According to DFT-r2SCAN, the CaTiPd2Bi2(001) surface [I-42d] (remark: may be polar) has a γ_surf of 1.02 J m⁻².

According to r2SCAN+rVV10, the Rh3InBi2(10-11) surface [P-6m2] (remark: perhaps lowered by a distortion) has a γ_surf of 1.36 J m⁻².

At the DFT-r2SCAN level, the SrNi2Ge(11-26) surface [R-3m] (non-spin-polarized) shows a γ_surf of 1.16 J m⁻².

According to DFT-r2SCAN, the VMo3N(001) surface [P4/nmm] has a γ_surf of 1.81 J m⁻².

According to DFT-r2SCAN, the HfTaAl6(116) surface [I4mm] has a γ_surf of 1.58 J m⁻².

At the DFT-r2SCAN level, the Ga2Te(001) surface [P4_2/ncm] shows a γ_surf of 0.61 J m⁻².

At the r2SCAN+rVV10 level, the (103) surface of Zr2Co2SnTe [I-42d] (no spin) shows a γ_surf of 2.13 J m⁻².

According to DFT-PBEsol, the NiAs-type ScTe(10-12) surface has a γ_surf of 0.80 J m⁻².

According to DFT-r2SCAN, the Pt2Ga(111) surface [Fm-3m] has a γ_surf of 1.55 J m⁻².

At the DFT-r2SCAN level, the CdAlGe3Si3AsS(11-20) surface [R3m] shows a γ_surf of 1.11 J m⁻².

According to DFT-r2SCAN, the LaNiBi(310) surface [F-43m] (non-spin-polarized) has a γ_surf of 0.95 J m⁻².

According to DFT-r2SCAN, the MgAlB4(001) surface [Cmmm] has a γ_surf of 1.78 J m⁻².

According to r2SCAN+rVV10, the PdO2(110) surface [Pnnm] (remark: may be polar) has a γ_surf of 1.54 J m⁻².

At the r2SCAN+rVV10 level, the BiTh2Te3(111) surface [P-4m2] shows a γ_surf of 0.55 J m⁻².

According to DFT-r2SCAN, the Cs7Ag4(01-14) surface [P-3m1] has a γ_surf of 0.11 J m⁻².

According to r2SCAN+rVV10, the (211) surface of Cu3GeS4 [P-43m] has a γ_surf of 0.50 J m⁻².

According to r2SCAN+U, the (110) surface of NaAlCr4O8 [F-43m] has a γ_surf of 1.49 J m⁻².

At the DFT-r2SCAN level, the MgPdAs(112) surface [I4/mmm] shows a γ_surf of 0.46 J m⁻².

According to DFT-r2SCAN, the (331) surface of half-Heusler ScNiSb [F-43m] (no spin) (remark: may be polar) has a γ_surf of 1.69 J m⁻².

According to r2SCAN+rVV10, the Li4Pd2GeTe(113) surface [P-4m2] has a γ_surf of 0.88 J m⁻².

At the r2SCAN+D4 level, the C2H6B2F2(1-20) surface [P-1] shows a γ_surf of 0.08 J m⁻².

At the DFT-r2SCAN level, the Y3Ta3OsIr4PtSb6(010) surface [Pmm2] shows a γ_surf of 1.69 J m⁻².

At the DFT-r2SCAN level, the Zr3Ta2Ge3(10-11) surface [P6_3/mcm] shows a γ_surf of 2.15 J m⁻².

At the DFT-r2SCAN level, the HfMo(310) surface [Pm-3m] shows a γ_surf of 2.14 J m⁻².

At the DFT-r2SCAN level, the Ga2AlO4(0001) surface [R3m] (remark: may be polar) shows a γ_surf of 0.89 J m⁻².

At the r2SCAN+rVV10 level, the (101) surface of Zn2AsCl [I-42d] shows a γ_surf of 0.44 J m⁻².

According to DFT-r2SCAN, the NaBa4Ge2ON5(1-11) surface [P-1] has a γ_surf of 0.53 J m⁻².

At the DFT-r2SCAN level, the (100) surface of YAG (Y3Al5O12) [Ia-3d] (remark: may be polar) shows a γ_surf of 2.56 J m⁻².

At the DFT-r2SCAN level, the ZnMnS2(120) surface [Pna2_1] shows a γ_surf of 0.54 J m⁻².

According to DFT-r2SCAN, the (012) surface of Hg2VO3 [P-1] has a γ_surf of 0.25 J m⁻².

At the DFT-r2SCAN level, the Ru2HfSi(210) surface [Fm-3m] shows a γ_surf of 2.72 J m⁻².

According to DFT-r2SCAN, the Ti3SnO8(40-1) surface [C2/m] has a γ_surf of 0.45 J m⁻².